DFT results

crystal, symmetry, functional, result
CuGaBrCl3, P1, r2SCAN+rVV10, rms displacement along one axis at 298 K (Cu) 0.183 Å; rms displacement along one axis at 298 K (Ga) 0.135 Å; rms displacement along one axis at 298 K (Br) 0.155 Å; rms displacement along one axis at 298 K (Cl) 0.158 Å
Mg2MnWO6, R3, r2SCAN+U, rms displacement along one axis at 298 K (Mg) 0.076 Å; rms displacement along one axis at 298 K (Mn) 0.076 Å; rms displacement along one axis at 298 K (W) 0.057 Å; rms displacement along one axis at 298 K (O) 0.076 Å
PdS2O7, P21/c, r2SCAN, rms displacement along one axis at 298 K (Pd) 0.094 Å; rms displacement along one axis at 298 K (S) 0.092 Å; rms displacement along one axis at 298 K (O) 0.121 Å
ZnGeAsP, I2_12_12_1, r2SCAN, rms displacement along one axis at 298 K (Zn) 0.098 Å; rms displacement along one axis at 298 K (Ge) 0.082 Å; rms displacement along one axis at 298 K (As) 0.083 Å; rms displacement along one axis at 298 K (P) 0.083 Å
Mn2Ga2Se5, P-3m1, r2SCAN+rVV10, rms displacement along one axis at 298 K (Ga) 0.104 Å
SnP2O7, P2_1/c, r2SCAN, rms displacement along one axis at 298 K (Sn) 0.069 Å; rms displacement along one axis at 298 K (P) 0.071 Å; rms displacement along one axis at 298 K (O) 0.101 Å
MgCd2Se3, Imm2, r2SCAN+rVV10, rms displacement along one axis at 298 K (Mg) 0.135 Å; rms displacement along one axis at 298 K (Cd) 0.148 Å; rms displacement along one axis at 298 K (Se) 0.129 Å
BiRuO4, Pc, r2SCAN, rms displacement along one axis at 298 K (Bi) 0.090 Å; rms displacement along one axis at 298 K (Ru) 0.062 Å; rms displacement along one axis at 298 K (O) 0.092 Å
AuGeP, C2, r2SCAN, rms displacement along one axis at 298 K (Au) 0.076 Å; rms displacement along one axis at 298 K (Ge) 0.078 Å; rms displacement along one axis at 298 K (P) 0.075 Å
Ba2YGaTe5, Cmc2_1, r2SCAN+rVV10, rms displacement along one axis at 298 K (Ba) 0.120 Å; rms displacement along one axis at 298 K (Y) 0.110 Å; rms displacement along one axis at 298 K (Ga) 0.122 Å; rms displacement along one axis at 298 K (Te) 0.115 Å
TiVO4, Pmn2_1, r2SCAN+U, rms displacement along one axis at 298 K (Ti) 0.064 Å; rms displacement along one axis at 298 K (V) 0.061 Å; rms displacement along one axis at 298 K (O) 0.080 Å
BaZrGe2O7, C2, r2SCAN, rms displacement along one axis at 298 K (Ba) 0.090 Å; rms displacement along one axis at 298 K (Zr) 0.066 Å; rms displacement along one axis at 298 K (Ge) 0.067 Å; rms displacement along one axis at 298 K (O) 0.095 Å